Calculated properties

| crystal | space group | system | theory | result |
|---|---|---|---|---|
| monoclinic Cu2Mg10Zn13Te24 | Pm | - | r2SCAN | calculated least direct gap 1.69 eV |
| triclinic Bi5Sb3O16 | P-1 | - | HSE06 | volume 13.5 Å³/atom |
| hexagonal Ti6NiSb6 | P-62m | - | r2SCAN | bulk modulus 105 GPa |
| triclinic K7LaIrTa7O24 | P1 | - | r2SCAN | volume 12.7 Å³/atom |
| GdTaO4 | C2/c | - | HSE06, on the structure from r2SCAN, of the electrons alone, at long wavelengths | birefringence 0.101; refractive index 2.040 |
| monoclinic TlV4Se5S3 | Cm | - | r2SCAN | calculated band gap 0.00 eV |
| CsVN2 | Fd-3m | (111) surface | r2SCAN | ionization energy 2.46 eV |
| Y2Zn3N4 | P21/m | - | r2SCAN | density 6.11 g/cm³; energy above competing phases 37 meV/atom; cohesive energy 4.42 eV/atom |
| orthorhombic UGeTe4 | Cmc21 | - | the free ion's multiplets | free f ion's effective moment at 300 K 3.7 μB |
| orthorhombic Cs2PbTe2 | Ibam | - | r2SCAN | volume 51.6 Å³/atom |
| triclinic Ta2Mo16H3Te24 | P-1 | - | r2SCAN | volume 24.9 Å³/atom |
| monoclinic BeZnAsI | Cc | - | HSE06 | calculated band gap 2.79 eV |
| orthorhombic Ni2PdIrO8 | Cmm2 | (0 1 0) surface plane | r2SCAN | work function 6.97 eV |
| hexagonal Ge9N10 | P63/m | - | r2SCAN | volume 15.5 Å³/atom |
| Li2MgNi3O8 | P4332 | - | r2SCAN | volume 9.3 Å³/atom |
| trigonal RbHf6N7 | P3m1 | - | r2SCAN | shear modulus 124 GPa; Young's modulus 308 GPa |